Calculated properties

According to TASK, oxygen vacancy (V_O) close to the interface between amorphous Al2O3 and amorphous SiO2 (4.7 Å into the amorphous SiO2 from interface 1, at a site bonded to 2 Si) (remark: one site in one model; its rebonding leaves an atom further out short of a bond; the same calculation in HSE06 missed its lab check) has a (+2/0) charge transition level above the VBM of amorphous Al2O3 of 1.73 eV.